Simulation summary

[SevenNet-l3i5 (machine-learned potential)] hexagonal Ni3W in P63/mmc: polycrystalline shear modulus in the Voigt-Reuss-Hill approximation = 64.02 GPa, Young's modulus (Voigt–Reuss–Hill average) = 176.8 GPa, ΔE (vs. I4/mmm phase) = 21.62 meV/atom, Poisson's ratio (Voigt–Reuss–Hill average) = 0.381, longitudinal wave speed cL in a polycrystal = 5.158 km s⁻¹, polycrystalline transverse sound velocity = 2.261 km s⁻¹
[PET-OMat-S (machine-learned potential)] tetragonal Ge2Se8SiSn in P-4: polycrystalline shear modulus in the Voigt-Reuss-Hill approximation = 9.19 GPa, Young's modulus (Voigt–Reuss–Hill average) = 22.52 GPa, c11 = 25.89 GPa, c12 = -0.61 GPa, c13 = 14.06 GPa, c33 = 26.71 GPa
[MACE-MPA-0 (machine-learned potential)] LaCu2Ga in R-3m: polycrystalline shear modulus in the Voigt-Reuss-Hill approximation = 29.28 GPa, Young's modulus (Voigt–Reuss–Hill average) = 76.30 GPa, c11 = 129.1 GPa, c12 = 51.41 GPa, c13 = 39.77 GPa, c33 = 80.37 GPa
[PET-OMat-S (machine-learned potential)] tetragonal Al2NiSrZn in I4mm: polycrystalline shear modulus in the Voigt-Reuss-Hill approximation = 29.69 GPa, Young's modulus (Voigt–Reuss–Hill average) = 76.80 GPa, c11 = 92.55 GPa, c12 = 42.45 GPa, c13 = 48.35 GPa, c33 = 94.05 GPa
[MACE-MPA-0 (machine-learned potential)] rhombohedral HgMg2O5Zn2 in R3m: polycrystalline shear modulus in the Voigt-Reuss-Hill approximation = 33.44 GPa, Young's modulus (Voigt–Reuss–Hill average) = 90.66 GPa, c11 = 160.4 GPa, c12 = 75.96 GPa, c13 = 67.05 GPa, c33 = 203.2 GPa
[SevenNet-0 (machine-learned potential)] monoclinic CGe3Si3Sn in Pm: polycrystalline shear modulus in the Voigt-Reuss-Hill approximation = 23.84 GPa, Young's modulus (Voigt–Reuss–Hill average) = 63.28 GPa, frequency of the highest optical mode at Γ in the computed cell = 619.6 cm-1, Poisson's ratio (Voigt–Reuss–Hill average) = 0.327, calculated Vickers hardness (empirical relation) = 3.600 GPa, longitudinal wave speed cL in a polycrystal = 4.595 km s⁻¹
[PET-OMAD-S (machine-learned potential)] hexagonal NbRuSi in P-6m2: polycrystalline shear modulus in the Voigt-Reuss-Hill approximation = 83.50 GPa, Young's modulus (Voigt–Reuss–Hill average) = 223.3 GPa, c11 = 389.2 GPa, c12 = 229.4 GPa, c13 = 114.9 GPa, c33 = 375.3 GPa
[r2SCAN] tetragonal Ba4Ca3Sb4Sc in I-42m: polycrystalline shear modulus in the Voigt-Reuss-Hill approximation = 10.23 GPa, Young's modulus (Voigt–Reuss–Hill average) = 27.62 GPa, frequency of the highest optical mode at Γ in the computed cell = 208.6 cm-1, Poisson's ratio (Voigt–Reuss–Hill average) = 0.350
[PET-OMat-S (machine-learned potential)] monoclinic Al2CuTa3 in P2/m: polycrystalline shear modulus in the Voigt-Reuss-Hill approximation = 52.32 GPa, Young's modulus (Voigt–Reuss–Hill average) = 141.3 GPa, Poisson's ratio (Voigt–Reuss–Hill average) = 0.351, longitudinal wave speed cL in a polycrystal = 4.497 km s⁻¹, polycrystalline transverse sound velocity = 2.156 km s⁻¹, elastic Debye temperature θD = 285.1 K
[PET-OMat-S (machine-learned potential)] monoclinic ordered Sn0.5Si0.5O2 in P2/c: polycrystalline shear modulus in the Voigt-Reuss-Hill approximation = 112.7 GPa, Young's modulus (Voigt–Reuss–Hill average) = 288.2 GPa, Poisson's ratio (Voigt–Reuss–Hill average) = 0.278, longitudinal wave speed cL in a polycrystal = 7.922 km s⁻¹, polycrystalline transverse sound velocity = 4.392 km s⁻¹, elastic Debye temperature θD = 676.5 K
[PET-MAD-S 1.6+D3(BJ) (machine-learned potential)] Ba2LuAuO6 in Fm-3m: polycrystalline shear modulus in the Voigt-Reuss-Hill approximation = 88.39 GPa, Young's modulus (Voigt–Reuss–Hill average) = 217.9 GPa, c11 = 301.8 GPa, c12 = 53.04 GPa, c44 = 70.14 GPa, Poisson's ratio (Voigt–Reuss–Hill average) = 0.233
[PET-OMat-S (machine-learned potential)] rhombohedral Cd3MgS2Se2 in R3m: polycrystalline shear modulus in the Voigt-Reuss-Hill approximation = 16.51 GPa, Young's modulus (Voigt–Reuss–Hill average) = 44.49 GPa, c11 = 74.78 GPa, c12 = 37.19 GPa, c13 = 33.01 GPa, c33 = 81.56 GPa